Calculated properties

LaScAl2O6(100) (Imm2), 10.7-Å-thick slab by PBE (remark: doubtful: the cells may differ in a second way, such as a distortion that only some of them made, so their differences needn't come from the stated change) => surface energy 1.04 J/m²
InAl4Sb5 (R3m), (11-20) surface, 4.5 Å film by revPBE (remark: doubtful: it includes the strain energy of another functional's geometry) => surface energy 0.37 J/m²